DFT results

We ran PBEsol on a neutral interstitial oxygen atom (O_{i}) in Co2PbF6 [P-31m, trigonal] (27-atom cell, from the pure elements) (remark: doubtful: two programs disagree under PBEsol) and found that its energy of formation is -1.19 eV.